Formula & Symmetry & Case & Method & Remark & Result \\
\hline
a shorted capacitor of tetragonal (P4mm) BaTiO3 (001) between Co-ended CoAl(001) electrodes & - & 17 cation planes thick, ending in TiO2, CsCl-type CoAl strained to fit the film, abrupt single-domain model & PBEsol with a finer k-mesh on r²SCAN+rVV10 geometries & the same calculation in r2SCAN+rVV10 missed its lab check; carriers spilled into the film in r2SCAN+rVV10, so barriers and fields reflect a pinned band edge, not the interface; includes any change in the interface's bonding & Δφ$_{Bn}$ on switching P from pointing toward the electrode to pointing away from it 0.55 eV \\
gaseous Nb(NMe2)5 & - & name: pentakis(dimethylamido)niobium & PBE0-D3(BJ)//ωB97X-D3(BJ) & not checked against measurements & IP_vert 6.67 eV; ionization energy (adiabatic) 5.96 eV; adiabatic electron affinity E$_{ea}$ 0.35 eV; vertical detachment energy (VDE) of the anion 0.78 eV \\
a-HfO$_2$ with a surface OH coverage of 6.7 per nm² & - & MoCl5 adsorbed on a full inhibitor layer of ethanol (bound by EtOH + OH* → C2H5O* + H2O; 5.9 per nm²), less one molecule per cell,, cell footprint 1.19 nm² & transition-state theory on rev-vdW-DF2//r²SCAN+rVV10 & not checked against measurements; its electronic state is in doubt; one patch of a glass that a learned potential made; the adsorbed precursor has a lower state, perhaps behind a barrier; with estimated vibrations & Arrhenius E$_a$ for molecular desorption at 400 °C 0.47 eV; log10(k$_{des}$/s⁻¹) for molecular desorption at 250 °C 12.0; log10(k$_{des}$/s⁻¹) for molecular desorption at 400 °C 13.0 \\
gas-phase dissociation Ru(MeCp)(NH2)⁺ → Ru(MeCp) + NH2⁺ & - & - & ωB97M-V//ωB97X-D3(BJ) & not checked against measurements & dissociation energy at 0 K 8.23 eV \\
dissociation of adsorbed SiIOH into SiOH* and I* on Si-terminated t-WSi$_2$(112) (tetragonal) & - & - & rev-vdW-DF2 & this method missed its lab check & intrinsic activation energy of the surface step, from the adsorbed reactant 0.09 eV \\
Ga interstitial in a-TaN & - & inserted into the largest voids, then relaxed, average over sites & DFT-r2SCAN & not checked against measurements; a learned potential made the glass; the glass settled further at some sites & formation energy in the Ga-rich limit (bulk Ga reference) 1.29 eV \\
ScAl$_3$ & Pm-3m, cubic & suspended (111)-oriented film, 1.18 nm in thickness,, 5-layer slab & RPBE on rescaled r²SCAN geometries & not checked against measurements & energy per atom relative to the bulk crystal at 0 K 0.206 eV/atom; (E − E$_{bulk}$)/A at 0 K (A the nominal surface area) 1.11 J/m² \\
amorphous oxide of In and Ga in the atomic ratio 1:1 & - & O atom (bonded to 2 In and 1 Ga at 1.94 to 2.03 Å), melt-quench model no. 3, without defects & DFT-r2SCAN & such values missed their lab check; a learned potential made the glass & ¹⁷O C_Q 5.63 MHz; electric-field-gradient (EFG) asymmetry η 0.12 \\
single Nb atom on free-standing graphene with a mono-H-terminated divacancy (4 rim atoms, one H each) & - & - & HSE06+rVV10 on r²SCAN+rVV10 geometries & not checked against measurements; a trap on the path costs more to leave; leaving the opening costs more & penetration barrier through the sheet from the landing site 1.28 eV \\
amorphous oxide of In and Ga in the atomic ratio 3:1 & - & O atom (of a hydroxyl; neighbours In at 2.19 Å (which has 6 O), In at 2.29 Å (6 O), In at 2.33 Å (6 O); H at 0.992 Å; 0.99 Å from the defect) at interstitial H (charge +1; as a hydroxyl; nearest metals In at 2.7 Å, In at 2.8 Å, In at 2.8 Å, In at 3.0 Å and In at 3.0 Å) & LAK with a full core hole on r²SCAN geometries & such values missed their lab check; a learned potential made the glass; includes a lasting rearrangement of the glass & O K-edge absorption onset shift relative to the same atom without the defect 1.33 eV; centre-of-gravity shift of the O K-edge absorption spectrum with respect to the same atom in the defect-free cell 0.69 eV \\
decomposition of adsorbed CH$_3$I to adsorbed CH$_3$ and adsorbed I on the silicon-terminated (10-11) face of hexagonal MoSi$_2$ & - & - & r²SCAN+rVV10//rev-vdW-DF2 & not checked against measurements; the surface itself rearranges & reaction energy for separately adsorbed reactants and products -2.02 eV \\
PBr⁻ formation by electron attachment to gas-phase POBr with loss of a neutral oxygen atom & - & - & ωB97M-V//ωB97X-D3(BJ) & not checked against measurements & thermodynamic threshold (T = 0 K) 5.23 eV \\
rupture of the Si–N linkage of the Si(NH$_2$)$_2$-NH moiety in a ring-shaped silicon nitride model cluster, Si(NH$_2$)$_2$NH(SiH$_2$NH)$_2$, by HF in water & - & 3 extra explicit H2O, [etchant] = 1 M, associative pathway & PBE0-D3(BJ)/SMD//B3LYP-D4 & this method missed its lab check; in ωB97M-V/SMD it lies below a neighboring minimum, so is no barrier from that side & G$_{rel}$ of the 2nd TS (H transfer, 25 °C, reference: reactants at infinite separation) 3.4 kJ mol⁻¹; fourth transition-state free energy with respect to infinitely separated reactants (silicon–nitrogen bond cleavage, 25 °C) -6.9 kJ mol⁻¹ \\
P-4m2 Si$_3$Ge doped with 1.5×10²¹ cm⁻³ Te (12.5% of the Ge sites) & - & atomically ordered alloy, neutral dopants on a regular lattice, r2SCAN cell of the dopant-free crystal, SOC off & TASK on r²SCAN geometries & the same calculation in HSE06 missed its lab check & calculated band gap change of the undoped host at the same electron concentration in a jellium background -0.074 eV \\
half-reaction [Mo(OH)$_3$(H$_2$O)$_3$]⁺(aq) + H⁺(aq) + e⁻ → [Mo(OH)$_2$(H$_2$O)$_4$]⁺(aq) & - & - & ωB97M-V/SMD//B3LYP-D4 with 12 explicit outer waters & the method's mean absolute error on like measurements is 0.19 V & standard potential E° vs. SHE 0.10 V \\
aqueous-phase Ge–O bond-breaking reaction between HCl and GeH$_3$-OH & - & direct mechanism without adduct formation, not the lowest-energy route found, 3 extra explicit waters, 1 mol L⁻¹ pre-associated etchant & LC-ωPBE-D3(BJ)/SMD//B3LYP-D4 & this method missed its lab check & Gibbs free energy barrier at 25 °C (largest rise from the reactants or any preceding minimum) 44.0 kJ mol⁻¹ \\
a-InGaZnO (In:Ga:Zn = 1:2:1) & - & O atom (bonded to 4 Ga; to 3 Ga without the defect; 2.60 Å from the defect) at interstitial H (charge -1; as H on metal; nearest metals Zn at 1.7 Å, Ga at 1.9 Å, Ga at 2.5 Å, Ga at 2.8 Å and Zn at 3.1 Å) & DFT-r2SCAN & not checked against measurements; a learned potential made the glass; usually not the lowest form at this charge; includes a lasting rearrangement of the glass; without the cell's charged background, about 0.2 eV higher per unit of positive charge; with the core hole its sign may differ & O 1s binding energy shift without final-state effects, relative to the O average in the defect-free film 0.18 eV; ΔE$_B$(O 1s, initial state) with respect to the same site in the defect-free cell -0.15 eV \\
bare tungsten(110) & - & reaction Ru(tmm)(CO)3 → Ru(tmm)(CO)2* + CO* (Ru(tmm)(CO)3 = tricarbonyl(trimethylenemethane)ruthenium) at a full inhibitor layer of butylphosphonic acid (bound by BuPO3H2 → PC4H10O3* + ½ H2; 5.4 per nm²), 1.48 nm² slab cell, gas phase at 10 Pa & transition-state theory on optB88-vdW//r²SCAN+rVV10 & not checked against measurements; from a constrained structure, not a true saddle; the inhibitors move aside, over an unknown barrier; with estimated vibrations & common logarithm of the forward reaction rate coefficient (per second, from the adsorbed state) at 250 °C -72.1 \\
β-Ga$_2$O$_3$ & - & Al-vacancy pair (Al$_\text{Ga}$–V$_\text{Ga}$), charge -1, spin 1, on the Ga site with 4 O at a mean 1.84 Å and the Ga site with 4 O at a mean 1.84 Å, about C2h symmetry, nucleus: Ga with 6 O at 1.92 to 2.09 Å, 1.97 Å from the atom with the most spin, mean of 4 alike & DFT-HSE06 & the isotropic part lacks core polarization & Fermi contact term for ⁶⁹Ga -43.3 MHz; axial hyperfine coupling constant b of ⁶⁹Ga (with A∥ = a + 2b) -0.21 MHz \\
NH$_2$/NH-terminated β-Si$_3$N$_4$(0001) (6.0 NH$_2$ nm⁻², 6.0 NH nm⁻²) & - & reaction N-GaEt2* + NH3 → N-GaEt(NH2)* + C2H6 (co-reactant's ligand exchange; following N-H* + GaEt3 → N-GaEt2* + C2H6; the grafted Ga is bonded to one N and one NH2 of the surface), cell cross-section 1.50 nm² parallel to the surface & transition-state theory on rev-vdW-DF2//r²SCAN+rVV10 & r2SCAN+rVV10 missed its lab check on barriers & decadic logarithm of the rate per available site in 1/s, from the gas phase over the barrier, at 1 Torr and 100 °C -10.2; decadic logarithm of the rate per available site in 1/s, from the gas phase over the barrier, at 1 Torr and 200 °C -7.3; decadic logarithm of the rate per available site in 1/s, from the gas phase over the barrier, at 1 Torr and 300 °C -5.3; decadic logarithm of the rate per available site in 1/s, from the gas phase over the barrier, at 1 Torr and 400 °C -3.9; log10 k (s⁻¹) for barrier crossing from the adsorbed state, 100 °C -5.3; log10 k (s⁻¹) for barrier crossing from the adsorbed state, 200 °C -1.3 \\
Hf$_{0.5}$Zr$_{0.5}$O$_2$, tetragonal, S.G. P42/nmc, 6.25% of cation sites occupied by Ce & - & epitaxial constraint: polar phase (111), biaxial strain 0%, orientation of lowest energy for this phase, 1 SQS, Hf$_{15}$Zr$_{15}$Ce$_2$O$_{64}$ & r²SCAN+rVV10 & - & effective coordination of O atoms 3.3; mean bond length of oxygen atoms 2.157 Å \\
Hf(O)H → HfO + H (gas phase) & - & - & ωB97M-V//ωB97X-D3(BJ) & not checked against measurements & bond dissociation energy D_0 2.16 eV \\
I4/mmm Pt2Si(112) with one adsorbed O atom per cell & - & 137 Å² surface cell & DFT-r2SCAN & - & average interfacial Pt-O bond length (added atoms to substrate) 2.30 Å; average interfacial Si-O bond length (added atoms to substrate) 1.62 Å \\
delta′-NbN & P63/mmc & - & RPBE + Boltzmann transport with electron-phonon scattering & the same calculation in r2SCAN missed its lab check on Hall coefficients for a constant mean free path & normal Hall coefficient at 295 K (low field along a, negative for n-type conduction) 1.22 ×10⁻¹⁰ m³/C; initial slope dρ_H/dB of the ordinary Hall resistivity at 295 K for B ∥ c (negative if electron-like) -1.84 ×10⁻¹⁰ m³/C; orientationally averaged weak-field ordinary Hall coefficient at 295 K 0.201 ×10⁻¹⁰ m³/C; lattice-scattering-limited Hall mobility at 295 K based on averages over directions 1.1 cm² V⁻¹ s⁻¹ \\